Benchmark for antifluorite Ag2Te

### Lattice constant a
| source | value | notes |
|---|---|---|
| LDA | 6.506 Å | calculated |
| PBE | 6.729 Å | calculated |
| measured | 6.572 Å | isometric high-temperature form, face-centered, above 149.5 C |
| measured | 6.585 Å | silver telluride II, cubic |

### Density
| source | value | notes |
|---|---|---|
| LDA | 8.281 g/cm³ | calculated |
| PBE | 7.46 g/cm³ | calculated |
| r²SCAN | 7.6 g/cm³ | calculated |
| r2SCAN+rVV10 | 7.77 g/cm³ | calculated |
| measured | 8 g/cm³ | β, cubic, X-ray |
| measured | 7.98 g/cm³ | isometric high-temperature form, face-centered, above 149.5 C, X-ray cell |